At the r2SCAN + dilute-defect thermodynamics level, Mo₃Al₈ in #12 (Mo-rich by 0.2 at.%, β = 101°) (remark: this method missed its lab check on diffusion in compounds; a lower path may exist) shows an Arrhenius activation energy of Da for the Mo antisite-vacancy pair at 300 °C, including defect formation and migration of 2.88 eV and a Q_eff (E_f + Em) for diffusion via Mo interstitials, ∥ a, 300 °C of 5.25 eV.